Within PBEsol, monoclinic CdZnMo2O8 (P2) (+0.8% (100) biaxial strain) (remark: doubtful) is found to have a directionally averaged hole effective mass (harmonic mean) of 1.109 mₑ.
Within PBE, triclinic Na7AgB4O10 (P1) (remark: doubtful) is found to have a directionally averaged hole effective mass (harmonic mean) of 9.040 mₑ.
Within PBEsol, Y2Sc2InN5 (R3m) (-0.75% uniaxial strain along [0001]) is found to have a directionally averaged hole effective mass (harmonic mean) of 0.561 mₑ, an energy relative to the unstrained structure of 0.845 meV/atom and a uniaxial stress σ (positive in tension) of -2.387 GPa.
Within PBEsol, cubic perovskite CsCdF3 (Pm-3m) (-1% (001) biaxial strain) (remark: doubtful) is found to have a directionally averaged hole effective mass (harmonic mean) of 1.013 mₑ.
A nanosheet of CdZnCl4 was studied in PBE (remark: doubtful), where its directionally averaged hole effective mass (harmonic mean) equals 1.213 mₑ.
Within vdW-DF-C09, a sheet of WSSe (+4% uniaxial strain along a shortest lattice vector) (remark: doubtful) is found to have a directionally averaged hole effective mass (harmonic mean) of 2.264 mₑ.
Within rSCAN, Tl3AsS3 (R3m) (-1% biaxial strain in the (11-20) plane) is found to have a directionally averaged hole effective mass (harmonic mean) of 0.396 mₑ.
A nanosheet of BiInSeTe2 was studied in revPBE, where its directionally averaged hole effective mass (harmonic mean) equals 0.259 mₑ.